Q: What does HSE06 give for Re on Al's site in wurtzite AlN (P63mc) (net spin 0 μB at charge 0 and 1 μB at charge -1, in a metastable form at charge -1) (remark: such barriers missed their lab check, and real ones can be far lower)?
A: The non-radiative electron-capture barrier by Marcus theory, starting from charge state 0 is 0.02 eV.